{"compound": "Ba4ONF2", "space_group": "P2/m, no. 10", "method": "r²SCAN", "wavelength (dip in reflectance) [nm]": 660, "reflectance (dip in reflectance) [%]": 3}